Quantum ESPRESSO (PBE, equivalent core) run on H–Si–CH₂–Si–Br dimer under +1% strain finished: Si 2p chemical shift for the right-hand atom = 0.90 eV
r2SCAN meta-GGA run on orthorhombic UYAsTe₂ in Cmcm, no. 63 finished: maximum local moment m_max = 2.10 Bohr magnetons, saturation magnetization = 0.00 T, abs((N_↑ − N_↓)/(N_↑ + N_↓)) at EF = 0.0 %, E(lowest non-FM order) − E(FM) = -8 meV per magnetic atom